{"formula": "a-SiO2 slab with 4.1 surface OH per nm²", "case": "tetrakis(dimethylamido)hafnium adsorbed on a full inhibitor layer of trimethoxy(propyl)silane (bound by Si(nPr)(OMe)3 + H* → SiC5H13O2* + CH4O; 2.8 per nm²), less one molecule per cell,, surface cell area 1.45 nm²", "xc": "r2SCAN+rVV10", "remark": "not checked against measurements; one patch of a glass that a learned potential made; the slab has a lower form", "energy change on adsorption of the intact molecule (negative if bound) [eV]": -0.89}
{"formula": "clean W(110)", "case": "Mo(CO)6 adsorbed on a full inhibitor layer of (dimethylamino)trimethylsilane (bound by SiMe3(NMe2) → SiC5H14N* + ½ H2; 2.0 per nm²), surface cell area 1.48 nm²", "xc": "optB88-vdW//r2SCAN+rVV10", "remark": "not checked against measurements; it binds more strongly between the inhibitors", "energy change on adsorption of the intact molecule (negative if bound) [eV]": -0.61}